First-principles data

Calculations on the interstitial-interstitial C–H complex in Ru (space group P6_3/mmc) (96-site supercell) with r2SCAN (remark: not checked against measurements) yield a binding energy (of the most stable configuration found, positive if they attract) of 0.013 eV.

With PBEsol on rescaled r2SCAN geometries, we obtain for interstitial H paired with Cl substituting for Mo in Mo (space group Im-3m) (108-site supercell, 3.29 Å apart, sharing 1 host neighbour, H beside 4 Mo) (remark: not checked against measurements) a binding energy (positive if they attract) of 0.049 eV.

With PBEsol on rescaled r2SCAN geometries, we obtain for the H_i-O_Ni defect pair (O off-center) in NiSi (space group Pnma) (MnP type structure, 96-site supercell) (remark: not checked against measurements; may include binding to the vacancy beside O) a binding energy (of the most stable configuration found, positive if they attract) of 0.398 eV.

Calculations on the Co-Mn complex formed by replacing two Cu atoms with one Co and one Mn in Cu (space group Fm-3m) (108-site supercell, 3.57 Å apart, on lattice sites 3.57 Å apart, sharing 4 host neighbours, parallel moments) with r2SCAN (remark: this method missed its lab check on indium's pairs in Cu and Ag; a lower filling of the d orbitals may be missing) yield a binding energy (positive if they attract) of 0.012 eV.